First-principles data

low-density amorphous structure of InGaZnO4 at 5.24 grams per cubic centimetre, In atom (bonded to 5 O at 2.03 to 2.28 Å), no defects, quench #6 by LAK on r2SCAN geometries (remark: such values missed their lab check, which had only other elements; a learned potential made the glass) -> ¹¹⁵In quadrupolar coupling constant C_Q -385 MHz